Formula	Symmetry	System	Functional	Work function φ [eV]
SrRhNiGa2 (100)	I-4m2	8.2 Å thick layer	r2SCAN	3.82
Nb5S2 (110)	I4/mmm	7.1 Å thick layer	r2SCAN+rVV10	4.12
LaFeO3 (11-20)	R-3c	5.4 Å thick layer	PBEsol	4.23
SrAl	-	thin (10-10)-oriented layer, thickness ≈ 12 Å, Ga substituted for the outermost Al	HSE06	2.68
MgSc3Pd2	-	thin (110)-oriented layer, thickness ≈ 12 Å, Cd substituted for the outermost Mg	GAM	3.44
Cs2HgBr (001)	Cmcm	7.7 Å thick layer	HSE06	1.94
SrMgPd2Ga	I-4m2	(100) surface, 6.3 Å film	LDA	3.85
NbS2	-	nanosheet	PBEsol	5.39